Computed values

AuCl (space group P42/ncm) by HSE06@PBE → calculated Eg (direct) 2.838 eV
Ni2Cu3Al3 (space group P4mm) by MACE-MPA-0 (machine-learned potential) → average volume per atom 12.6 Å3/atom
indium gallium arsenide (In2GaAs3) (space group #44) by DFT-LDA → bulk elastic modulus 64 GPa
SnSi3 (space group Pmma), +3% uniaxial strain along [010] by SevenNet-0 (machine-learned potential) → energy difference ΔE with respect to the unstrained lattice 4.937 meV atom⁻¹, longitudinal stress in uniaxial tension (+) or compression (−) 2.291 GPa
Ge3N4 (space group #227), cell parameters taken from Si3N4 by HSE06@PBE → calculated Eg (direct) 4.185 eV
TiSiO4 (space group #82) by GGA-PBE → Hill-averaged shear modulus GH 25.38 GPa, Young's modulus E in the Hill approximation 69.64 GPa, c11 128.8 GPa, c12 60.56 GPa, c13 80.41 GPa
rubidium lithium bismuth chloride (Rb2LiBiCl6) (space group #123) by GGA-PBE → c13 8.37 GPa, c33 21.91 GPa, c44 5.13 GPa
strontium zirconium oxide (SrZrO3) (space group #74) by GGA-PBE → lattice constant a 5.857 Å, b-axis lattice constant 8.224 Å, c-axis lattice parameter 5.865 Å, ρ 5.334 g/cm^3, mean NN distance 2.188 Å, distance from zirconium to the closest atom in its first coordination shell 2.103 Å; vs lab value: SrZrO3 (orthorhombic-I perovskite, Pnma): density = 5.46 g/cm³ (298 K, theoretical density)
Li2TaAsO6 (space group #148) by PBE+U → effective mass of electrons 0.68 m_e
Ag (space group #225) by PBE+rVV10L → c44 47.28 GPa, Poisson's ratio (Hill) 0.362, polycrystalline longitudinal sound velocity 3.725 km s⁻¹, aggregate shear-wave velocity VS 1.731 km s⁻¹, ΘD (elastic) 224.1 K; vs lab value: C44 = 45.4 GPa (cubic, 298 K), Poisson's ratio = 0.37 (fcc), longitudinal speed of sound = 3704 m/s, or 3.704 km/s (isotropic, derived from tabulated elastic moduli), transverse speed of sound = 1.61 km/s (isotropic), Debye temperature = 214 K (from elastic constants)
K3IBr2 (space group P-3m1) by DFT-LDA (remark: without LO-TO splitting) → highest phonon wavenumber at q = 0 (without LO–TO splitting) 159 1/cm
titanium oxide (TiO2) (space group #154) by PW91 → calculated Eg (direct) 3.439 eV; vs lab value: TiO2 (anatase, I41/amd): smallest direct gap = 3.5 eV